DFT results

Compound & Space group & System & Functional & ω at 50% κph accumulation [1/cm] & ω at 90% κph accumulation [1/cm] \\
\hline
MgCdTe2 & Pmc21, #26 & T = 300 K & r2SCAN+rVV10 & 25 & 61 \\
Hf2ZrNi4Bi2Sb2 & I-42m, #121 & T = 600 K & r2SCAN meta-GGA & 44 & 113 \\